Calculated properties

monoclinic HfO2 in P21/c, Lu on Hf's site next to Ta on Hf's site, charge +1, spin 1/2, about C1 symmetry, nucleus: O with 3 Hf at 2.03 to 2.16 Å, 2.74 Å from the atom with the most spin
functional: r2SCAN on HSE06 geometries
quadrupolar coupling constant χ of oxygen-17: -1.45 MHz
N↑ − N↓ in the atom's Voronoi cell: 0.082 electrons

HfZrO4 in Pc, Al on Hf's site next to Ti on Hf's site, polar orthorhombic phase, Hf and Zr in alternate (001) planes, charge -2, spin 1/2, about C1 symmetry, nucleus: O with 1 Ti at 2.07 Å, 1 Zr at 2.10 Å and 1 Hf at 2.13 Å, 2.07 Å from the atom with the most spin
functional: r2SCAN on HSE06 geometries
quadrupolar coupling constant χ of oxygen-17: 1.75 MHz
N↑ − N↓ in the atom's Voronoi cell: 0.016 electrons

sapphire (alumina), carbon substituting for aluminum complexed with gallium substituting for aluminum (C(Al)–Ga(Al)), charge +3, spin 1, about C1 symmetry, nucleus: O with 4 Al at 1.87 to 2.07 Å, 2.44 Å from the atom with the most spin
functional: PBEsol on HSE06 geometries
remark: the sign means little, as η is near 1
quadrupolar coupling constant χ of oxygen-17: 1.23 MHz

cubic yttrium oxide in Ia-3, cubic, calcium substituting for yttrium complexed with nitrogen substituting for oxygen (Ca(Y)–N(O)), charge +1, spin 1/2, on the Y site with 6 O at a mean 2.28 Å, about C1 symmetry, nucleus: O with 4 Y at 2.22 to 2.35 Å, 3.01 Å from the atom with the most spin
functional: PBEsol on HSE06 geometries
remark: the sign means little, as η is near 1
quadrupolar coupling constant χ of oxygen-17: -0.57 MHz